Calculated properties

Within PBEsol, a free-standing 2D crystal of HfTiS2Se2 (Pm, No. 6) (1-layer-thick film) (remark: doubtful) is found to have a density of states within about 0.2 eV of the Fermi level of 0.125 states/eV per atom.

The (100) surface of VW3Ge2Si6 (C2/m) (3.9 Å film) was studied in PBEsol, where its density of states within about 0.2 eV of the Fermi level equals 1.053 states/eV per atom.